{"compound": "zinc-blende SiGe", "system": "Ir dopant on a Si site (IrSi), an ordered alloy, charge 0, spin 1/2, about C3v symmetry, nucleus: Ir with 4 Ge at 2.38 to 2.39 Å, part of the defect and with the most spin", "method": "HSE06", "remark": "transition-metal guests' couplings missed their lab check; much of the isotropic part may be the PAW potential's error; the PAW potential made test molecules' isotropic parts too large; the orbital term is left out, and may be large; the isotropic part lacks core polarization; in a test radical the isotropic part was over 25% off the all-electron value", "smallest-magnitude principal component of the Ir-193 HFC tensor [MHz]": 36.1, "intermediate-magnitude principal component of the Ir-193 HFC tensor [MHz]": -38.8, "¹⁹³Ir A-tensor principal component of greatest magnitude [MHz]": -38.8}